{"formula": "non-crystalline HfO2 with 6.7 surface OH groups per square nanometer", "case": "tris(methylcyclopentadienyl)yttrium adsorbed on a full inhibitor layer of aniline (bound by aniline + OH* → C6H6N* + H2O; 4.2 per nm²), less one molecule per cell,, lateral cell area 1.19 nm², under 10 Pa of gas", "xc": "transition-state theory on HSE06-D3(BJ)//r2SCAN+rVV10", "remark": "not checked against measurements; one patch of a glass that a learned potential made; with estimated vibrations", "log10 θ_mol,eq (fractional, non-reactive) at 250 °C": -5.4}
{"formula": "amorphous SiO2 with 4.1 OH per nm²", "case": "reaction O-[C3H9Si]* + AlH3(NMe3) → O-AlH2(NMe3)* + [C3H9Si]H (AlH3(NMe3) = trihydrido(trimethylamine)aluminium) at a full inhibitor layer of (dimethylamino)trimethylsilane (bound by SiMe3(NMe2) + H* → SiC3H9* + C2H7N; 2.8 per nm²), less one molecule per cell,, 1.45 nm² cell", "xc": "HSE06-D3(BJ)//r2SCAN+rVV10", "remark": "not checked against measurements; from a constrained structure, not a true saddle; one patch of a glass that a learned potential made; the slab has a lower form", "apparent barrier (transition state vs. separated reactants) [eV]": 0.38, "energy barrier with respect to the adsorbed state [eV]": 1.06}